Simulation summary

crystal	symmetry	case	functional	result
rutile-type iridium oxide	-	(101)-oriented surface, slab thickness = 7.7 Å	EV93	work function Φ 4.6 eV
Co2Pd2Ni5	-	(100) film, about 10 Å thick (on the ordered crystal's own axes), with Pt for the outermost Co	HSE06	work function Φ 4.8 eV
trigonal intermetallic Y3Ag2Al	P-3m1, #164	-	PET-OMat-S (machine-learned potential)	formation energy per atom -0.4 eV/atom
trigonal potassium hexafluoroiridate(IV)	P-3m1, #164	cesium-for-potassium substitution (Cs_K), site fraction 1/6	r2SCAN	total magnetization of the cell 3 μ_B; maximum local spin moment 0.600 μ_B